Within r2SCAN meta-GGA, trigonal Al4B4N5As3 (P3m1) (remark: doubtful: it includes the strain energy of another functional's geometry) is found to have a formation energy from the elements of -0.43 eV per atom. Within AM05, orthorhombic BiAlO3 (Imma) (remark: doubtful: it includes the strain energy of another functional's geometry) is found to have a formation energy from the elements of -2.10 eV per atom. rhombohedral Ga2InAl2N5 (R3m) was studied in DFT (PBEsol), where its formation energy from the elements equals -0.50 eV per atom. rhombohedral TiWNi3Al3 (R3m) was studied in SevenNet-l3i5 (machine-learned potential), where its formation energy from the elements equals -0.39 eV per atom. Within SevenNet-l3i5 (machine-learned potential), cubic RuCoAg2 (Fm-3m) is found to have a formation energy from the elements of 0.74 eV per atom. trigonal ruthenium(IV) sulfide (P-3m1) was studied in DFT-LDA, where its formation energy from the elements equals -0.40 eV per atom. Measurements on RuS2 (Pa-3) find a formation enthalpy of -47 kcal/mol (298 K). Within PET-OMAD-S (machine-learned potential), trigonal GaBP2 (P3m1) is found to have a formation energy from the elements of -0.16 eV per atom. Within vdW-DF-cx, trigonal PtCu2 (P-3m1) is found to have a formation energy from the elements of -0.09 eV per atom. Within RPBE, a nanosheet of Bi2Ga4Se6Te3 is found to have a formation energy from the elements of -0.32 eV per atom. Within DFT (PBE), orthorhombic TbTiFe11C (Imm2) is found to have a formation energy from the elements of -0.09 eV per atom. Within PET-OMAD-S (machine-learned potential), a nanosheet of Cu2Ga2SSe3 is found to have a formation energy from the elements of -0.26 eV per atom. trigonal Sn2Pt2S7Se (P3m1) was studied in DFT-LDA (remark: doubtful: it includes the strain energy of another functional's geometry), where its formation energy from the elements equals -0.49 eV per atom.